DFT results

Nb2WCr in P4/mmm / r2SCAN meta-GGA / abs. cross section per particle volume (small sphere in water, 400–700 nm) 11 μm²/μm³ / abs. cross section per particle volume (small sphere in water, 700–1350 nm) 4.3 μm²/μm³
TaNi2B2 in Cmc2_1 / r2SCAN meta-GGA / abs. cross section per particle volume (small sphere in water, 400–700 nm) 14 μm²/μm³ / abs. cross section per particle volume (small sphere in water, 700–1350 nm) 4.4 μm²/μm³
Mg3AuIn in C2/m / r2SCAN meta-GGA / abs. cross section per particle volume (small sphere in water, 400–700 nm) 9.7 μm²/μm³ / abs. cross section per particle volume (small sphere in water, 700–1350 nm) 4.2 μm²/μm³
Pd3AuBi6Sb2 in R-3 / r²SCAN+rVV10 / abs. cross section per particle volume (small sphere in water, 400–700 nm) 11 μm²/μm³ / abs. cross section per particle volume (small sphere in water, 700–1350 nm) 3.3 μm²/μm³
AgAu4Zn3 in I4/mmm / r2SCAN meta-GGA / abs. cross section per particle volume (small sphere in water, 400–700 nm) 21 μm²/μm³ / abs. cross section per particle volume (small sphere in water, 700–1350 nm) 1.2 μm²/μm³
ZrSb in P213 / r2SCAN meta-GGA / abs. cross section per particle volume (small sphere in water, 400–700 nm) 12 μm²/μm³ / abs. cross section per particle volume (small sphere in water, 700–1350 nm) 5.3 μm²/μm³
Ag2ZrIn in P4mm / r2SCAN meta-GGA / abs. cross section per particle volume (small sphere in water, 400–700 nm) 14 μm²/μm³ / abs. cross section per particle volume (small sphere in water, 700–1350 nm) 6.9 μm²/μm³
Y2AsTe in P6_3/mmc / r²SCAN+rVV10 / abs. cross section per particle volume (small sphere in water, 400–700 nm) 13 μm²/μm³ / abs. cross section per particle volume (small sphere in water, 700–1350 nm) 11 μm²/μm³
Sc5Ir6Ga in Immm / r2SCAN meta-GGA / abs. cross section per particle volume (small sphere in water, 400–700 nm) 20 μm²/μm³ / abs. cross section per particle volume (small sphere in water, 700–1350 nm) 4.1 μm²/μm³
AuCu3-type UIr3 / r2SCAN meta-GGA / abs. cross section per particle volume (small sphere in water, 400–700 nm) 9.2 μm²/μm³ / abs. cross section per particle volume (small sphere in water, 700–1350 nm) 3.8 μm²/μm³
YPtZn2Ga in Imm2 / r2SCAN meta-GGA / abs. cross section per particle volume (small sphere in water, 400–700 nm) 20 μm²/μm³ / abs. cross section per particle volume (small sphere in water, 700–1350 nm) 4.1 μm²/μm³
BaIn4 in I4/mmm / r2SCAN meta-GGA / abs. cross section per particle volume (small sphere in water, 400–700 nm) 12 μm²/μm³ / abs. cross section per particle volume (small sphere in water, 700–1350 nm) 4.9 μm²/μm³